- zinc indium selenide (P-42m), (001)-plane biaxial strain: -2%: HISS lowest zone-centre optic mode frequency (negative when imaginary) 59.64 cm⁻¹
- LaNiO2 (P4/mmm), -2.4% biaxial strain in the (001) plane: DFT-r2SCAN (remark: doubtful) lowest zone-centre optic mode frequency (negative when imaginary) 69.76 cm⁻¹
- Au1 Pd1 Sn1 (P4/nmm): DFT-PBEsol lowest zone-centre optic mode frequency (negative when imaginary) 51.60 cm⁻¹, e-ph resistivity at 300 K (I ∥ ab) 13.57 micro-ohm cm, phonon-limited electrical resistivity ρc at 300 K 10.89 micro-ohm cm, λep 0.427, electron mean free path at 300 K 8.808 nm
- ZnCd2Al2Te6 (P1): DFT-PBEsol lowest zone-centre optic mode frequency (negative when imaginary) 34.91 cm⁻¹, mean clamped-ion dielectric constant 8.247, isotropically averaged refractive index n(λ → ∞) 2.872